First-principles data

compound, theory, remark, molybdenum vacancy migration barrier in the [001] direction [eV], molybdenum vacancy migration barrier in the [3-50] direction [eV], migration energy of the Mo self-interstitial atom (SIA) in the [001] direction [eV]
Mo self-diffusion along the Σ17 (530)[001] symmetric tilt grain boundary in bcc Mo, DFT-PBEsol, the same calculation in r2SCAN missed its lab check, 1.07, 1.07, 0.75